amorphous InGaZnO4 of low density (4.75 g/cm³), O atom (bonded to 4 Zn; 2.70 Å from the defect) at an O vacancy holding one H (charge +1; as H on metal; the missing O was bonded to 2 In and 1 Zn; nearest metals In at 2.1 Å, Zn at 2.5 Å, In at 2.6 Å, Zn at 2.9 Å and Zn at 3.7 Å) / LAK on r2SCAN geometries (remark: such values missed their lab check; a learned potential made the glass) / quadrupole coupling C_Q of ¹⁷O 2.24 MHz